Computed values

crystal & symmetry & system & functional & result \\
\hline
titanium copper oxide Ti4Cu2O & Fd-3m & Ag-for-Cu substitution (Ag_Cu), site fraction 1/8 & optPBE-vdW & density of electronic states g(E) within roughly 0.4 eV on either side of the Fermi level 0.908 states/eV per atom; spin polarisation in the vicinity of the Fermi level -3.22 %; net spin magnetization integrated over the cell 1.772 Bohr magnetons; largest local spin magnetic moment μ_spin 0.174 Bohr magnetons \\
calcium iridium germanide Ca3Ir4Ge4 & I-43m & neutral antisite Ge on the Ir sublattice (Ge_Ir), 33 atoms per supercell & optB88-vdW & density of electronic states g(E) within roughly 0.4 eV on either side of the Fermi level 0.291 states/eV per atom \\
platinum gallium oxide Pt3GaO8 & R-3m & - & rVV10 & density of electronic states g(E) within roughly 0.4 eV on either side of the Fermi level 0.636 states/eV per atom \\
tantalum aluminum carbide Ta3AlC2 & P63/mmc & Zr-for-Ta substitution (Zr_Ta) (3-fold site), site fraction 1/24 & r²SCAN & density of electronic states g(E) within roughly 0.4 eV on either side of the Fermi level 0.225 states/eV per atom \\